First-principles data

compound & symmetry & lab value & theory & result \\
\hline
TlPbSbO$_{3}$ & P$\bar{1}$, triclinic & - & r²SCAN+rVV10 & density ρ 8.23 g/cc; energy of cohesion 4.03 eV per atom \\
ZrPdAuSi$_{2}$ & I$\bar{4}$m2, tetragonal & - & GGA-PBE & density ρ 8.97 g/cc; energy above the convex hull of competing phases 64 meV per atom; energy of cohesion 4.98 eV per atom; total density of states (TDOS) at E$_{F}$ 0.34 per eV per atom \\
LiMnWCl$_{6}$ & C2, monoclinic & - & r²SCAN+U & density ρ 3.60 g/cc; energy above the convex hull of competing phases 28 meV per atom \\
K$_{3}$Cr$_{4}$F$_{12}$ & Pmm2, orthorhombic & - & r²SCAN+U & density ρ 3.36 g/cc; energy above the convex hull of competing phases 27 meV per atom \\
PbI$_{2}$ (plumbous iodide) & Pnma, orthorhombic & PbI2 (P-3m1): cohesive energy = 1.97 eV per atom; PbI2 (hexagonal, P-3m1): density = 6160 kg/m³ (298 K) & r²SCAN+rVV10 & density ρ 6.68 g/cc; energy above the convex hull of competing phases 40 meV per atom; energy of cohesion 2.70 eV per atom \\
Sc$_{3}$CoC$_{4}$ & Immm, orthorhombic & - & GGA-PBE & density ρ 4.51 g/cc; energy above the convex hull of competing phases -67 meV per atom; energy of cohesion 6.56 eV per atom; total density of states (TDOS) at E$_{F}$ 0.41 per eV per atom \\
RbCaI$_{3}$ & Pnma, orthorhombic & - & r²SCAN+rVV10 & density ρ 4.12 g/cc; energy above the convex hull of competing phases -18 meV per atom; energy of cohesion 3.30 eV per atom \\
NaCl (common salt) & C2/m, monoclinic & NaCl (Fm-3m): cohesive energy = 3.2 eV per atom (single crystal, from experimental ionic cohesive energy, ionization energy and electron affinity); NaCl (rock salt, Fm-3m): density = 2.18 g/cm³ (298 K) & r²SCAN & density ρ 1.54 g/cc; energy above the convex hull of competing phases 73 meV per atom; energy of cohesion 3.21 eV per atom \\
KPbVO$_{4}$ & Ama2, orthorhombic & - & r²SCAN & density ρ 5.02 g/cc; energy above the convex hull of competing phases 41 meV per atom; energy of cohesion 5.00 eV per atom \\
SrPdTeF & P4/nmm, tetragonal & - & r²SCAN & density ρ 6.67 g/cc; energy above the convex hull of competing phases 117 meV per atom; energy of cohesion 4.37 eV per atom; total density of states (TDOS) at E$_{F}$ 0.82 per eV per atom \\
Hf$_{8}$B$_{3}$Te$_{6}$ & R$\bar{3}$m, rhombohedral & - & r²SCAN+rVV10 & density ρ 10.45 g/cc; energy above the convex hull of competing phases 52 meV per atom; energy of cohesion 5.99 eV per atom; total density of states (TDOS) at E$_{F}$ 0.51 per eV per atom \\
OsOCl3 & P42/mnm & - & r²SCAN+rVV10 & density ρ 5.03 g/cc; energy above the convex hull of competing phases -17 meV per atom; energy of cohesion 3.89 eV per atom \\
FeWCl6 & P1 & - & r²SCAN+U+rVV10 & density ρ 3.86 g/cc; energy above the convex hull of competing phases -9 meV per atom \\
Al$_{3}$CrO$_{6}$ & R3, rhombohedral & - & r²SCAN & density ρ 4.32 g/cc; energy above the convex hull of competing phases 20 meV per atom; energy of cohesion 6.20 eV per atom \\
Si$_{3}$(NH$_{3}$)Cl$_{11}$N & R3, rhombohedral & - & r²SCAN+D4 & density ρ 1.62 g/cc \\
Mn$_{5}$Ni$_{2}$Zn$_{2}$Al & C2/m, monoclinic & - & r²SCAN & density ρ 6.77 g/cc; energy of cohesion 3.41 eV per atom; total density of states (TDOS) at E$_{F}$ 0.30 per eV per atom \\
rhombohedral dibismuth tritelluride & R$\bar{3}$m, rhombohedral & density = 7.7 g/cm³ (rhombohedral, 293 K) & rev-vdW-DF2 & density ρ 7.56 g/cc; energy above the convex hull of competing phases -46 meV per atom \\
Rb2Ni5Se5 & Immm & - & r²SCAN & density ρ 5.35 g/cc; energy above the convex hull of competing phases 55 meV per atom; energy of cohesion 3.69 eV per atom; total density of states (TDOS) at E$_{F}$ 0.66 per eV per atom \\
KCl$_{3}$ (potassium trichloride) & Pccm, orthorhombic & - & r²SCAN & density ρ 1.93 g/cc; energy above the convex hull of competing phases 31 meV per atom; energy of cohesion 2.36 eV per atom \\
Bi$_{2}$O$_{3}$ (bismuth sesquioxide) & Cmc2$_{1}$, orthorhombic & Bi2O3 (P21/c): cohesive energy = 1735.6 kJ/mol, or 3.5977 eV per atom (298 K, enthalpy of atomisation at 298.15 K); Bi2O3 (α (bismite), P21/c): density = 9.371 g/cm³ (298 K, X-ray density) & GGA-PBE & density ρ 9.09 g/cc; energy above the convex hull of competing phases 98 meV per atom; energy of cohesion 3.98 eV per atom \\
MnVF$_{6}$ & P4$_{2}$nm, tetragonal & - & r²SCAN+U & density ρ 3.39 g/cc; energy above the convex hull of competing phases 33 meV per atom \\
ZrFeCoAl & F$\bar{4}$3m, cubic & - & r²SCAN & density ρ 6.82 g/cc; energy above the convex hull of competing phases 99 meV per atom; energy of cohesion 4.99 eV per atom; total density of states (TDOS) at E$_{F}$ 0.65 per eV per atom \\
LiAgF$_{4}$ & C2/c, monoclinic & - & r²SCAN & density ρ 4.42 g/cc; energy above the convex hull of competing phases -48 meV per atom; energy of cohesion 3.22 eV per atom \\
LiPtAu$_{2}$O$_{4}$ & C2/m, monoclinic & - & r²SCAN & density ρ 11.31 g/cc; total density of states (TDOS) at E$_{F}$ 0.532 per eV per atom \\